Computed values

compound, system, functional, ΔZPE‡ (relative to the adsorbed state) [eV], ZPE(TS) − ZPE(separated reactants) [eV], zero-point energy correction to the adsorption energy prior to reaction [eV], ZPE correction to the reaction energy (separated reactants → product) [eV]
"Si(100)-(2×1), with one H on each dimer atom", "etch step (*Si)2(*SiH)SiCl + H2O(g) → (*Si)2SiCl(OH) + *SiH2 (H2O breaking the Si-Si dimer bond), 1.18 nm² cell", r2SCAN+rVV10, -0.06, 0.00, 0.06, 0.02